{"formula": "CdNi₂O₄(103)", "sg": "I4₁/amd", "xc": "r2SCAN", "ionization potential (IP) [eV]": 5.47}
{"formula": "double perovskite Ba₂YBiO₆", "sg": "Fm3̄m", "xc": "HSE06", "calculated E_gap [eV]": 3.86}